Computed values

Compound & System & Functional & Remark & Result \\
\hline
atomic Cl adsorbed on a free sheet of graphene & coverage 0.77 per nm² & r2SCAN+rVV10 & - & surface preparation energy (distortion to the adsorption geometry) 0.00 eV; adsorbate-surface interaction energy E_int at the adsorbed geometry -0.84 eV; change in nonlocal dispersion energy on adsorption -0.09 eV; change in zero-point vibrational energy on adsorption 0.01 eV \\
HBr(ads) on clean Ta(110) & molecularly adsorbed at 0.81 per nm² & r2SCAN+rVV10 & at best metastable, as a reacted form is lower in r2SCAN+rVV10 & surface preparation energy (distortion to the adsorption geometry) 0.08 eV; deformation energy of the adsorbate 0.01 eV; adsorbate-surface interaction energy E_int at the adsorbed geometry -0.53 eV; change in nonlocal dispersion energy on adsorption -0.18 eV; change in zero-point vibrational energy on adsorption 0.03 eV; harmonic wavenumber of the highest-frequency adsorbate mode 2332 cm-1 \\
MoF6 adsorbed on TiN(111) with a full monolayer of NH at the next N lattice sites & molecularly adsorbed at 1.08 per nm² & r2SCAN+rVV10 & an idealized termination & surface preparation energy (distortion to the adsorption geometry) 0.13 eV; deformation energy of the adsorbate 0.57 eV; adsorbate-surface interaction energy E_int at the adsorbed geometry -2.80 eV; change in nonlocal dispersion energy on adsorption -0.25 eV \\
Hf(NEtMe)4 adsorbed on β-Si3N4(0001) with 6.0 F and 6.0 NH per nm² & coverage 0.67 per nm², intact & r2SCAN+rVV10 & - & surface preparation energy (distortion to the adsorption geometry) 0.00 eV; deformation energy of the adsorbate 0.02 eV; adsorbate-surface interaction energy E_int at the adsorbed geometry -0.77 eV; change in nonlocal dispersion energy on adsorption -0.61 eV \\
adsorbed atomic S on (2×1) Si(100) in which every dimer has one OH at one end and one H at the other, the OH ends all on the same side of the row & surface coverage 0.85 /nm² & r2SCAN+rVV10 & a bond of the surface opens & surface preparation energy (distortion to the adsorption geometry) 1.67 eV; adsorbate-surface interaction energy E_int at the adsorbed geometry -6.33 eV; change in nonlocal dispersion energy on adsorption -0.15 eV; change in zero-point vibrational energy on adsorption 0.05 eV; harmonic wavenumber of the highest-frequency adsorbate mode 503 cm-1 \\
Ta(NMe2)5 adsorbed on bare rutile TiO2(110) & coverage 0.87 per nm², intact & r2SCAN+rVV10 & the gap nearly closes, so it's sensitive to the cell and method & surface preparation energy (distortion to the adsorption geometry) 0.06 eV; deformation energy of the adsorbate 0.14 eV; adsorbate-surface interaction energy E_int at the adsorbed geometry -1.33 eV; change in nonlocal dispersion energy on adsorption -0.80 eV \\
Pt(MeCp)Me3 adsorbed on bare cubic TaN(100), distorted & coverage 0.65 per nm², intact & r2SCAN+rVV10 & partly dissociated, with a bond stretched by over 18%; the thin slab distorts; the surface is metastable, as it has a lower form & surface preparation energy (distortion to the adsorption geometry) 0.80 eV; deformation energy of the adsorbate 4.14 eV; adsorbate-surface interaction energy E_int at the adsorbed geometry -8.02 eV; change in nonlocal dispersion energy on adsorption -1.01 eV \\
AlMeCl2 adsorbed on a free monolayer of MoS2 & molecularly adsorbed at 0.72 per nm² & r2SCAN+rVV10 & - & surface preparation energy (distortion to the adsorption geometry) 0.02 eV; deformation energy of the adsorbate 0.22 eV; adsorbate-surface interaction energy E_int at the adsorbed geometry -0.88 eV; change in nonlocal dispersion energy on adsorption -0.35 eV \\
O2 on α-cristobalite SiO2(101) with 4.9 single silanols per nm² & molecularly adsorbed at 0.61 per nm² & r2SCAN+rVV10 & - & surface preparation energy (distortion to the adsorption geometry) 0.00 eV; deformation energy of the adsorbate 0.00 eV; adsorbate-surface interaction energy E_int at the adsorbed geometry -0.16 eV; change in nonlocal dispersion energy on adsorption -0.10 eV; change in zero-point vibrational energy on adsorption 0.02 eV; harmonic wavenumber of the highest-frequency adsorbate mode 1621 cm-1 \\
AlH3(NMe3) adsorbed on Ru(0001), with a quarter layer of O in hcp hollows (2×2) & molecularly adsorbed at 0.99 per nm² & r2SCAN+rVV10 & at best metastable, as a reacted form is lower in r2SCAN+rVV10 & surface preparation energy (distortion to the adsorption geometry) 0.13 eV; deformation energy of the adsorbate 0.86 eV; adsorbate-surface interaction energy E_int at the adsorbed geometry -3.24 eV; change in nonlocal dispersion energy on adsorption -0.52 eV \\
C2F6 on hydroxylated α-Al2O3(0001) with 15.3 bridging OH per nm² & molecularly adsorbed at 0.73 per nm² & r2SCAN+rVV10 & - & surface preparation energy (distortion to the adsorption geometry) 0.00 eV; deformation energy of the adsorbate 0.00 eV; adsorbate-surface interaction energy E_int at the adsorbed geometry -0.30 eV; change in nonlocal dispersion energy on adsorption -0.21 eV \\
Pt(MeCp)Me3 adsorbed on fluorinated β-Ga2O3(010), with 2.9 terminal F and 8.7 bridging F per nm² & molecularly adsorbed at 0.73 per nm² & r2SCAN+rVV10 & the surface is metastable, as it has a lower form; a bond of the surface opens & surface preparation energy (distortion to the adsorption geometry) 1.75 eV; deformation energy of the adsorbate 0.64 eV; adsorbate-surface interaction energy E_int at the adsorbed geometry -3.88 eV; change in nonlocal dispersion energy on adsorption -0.56 eV \\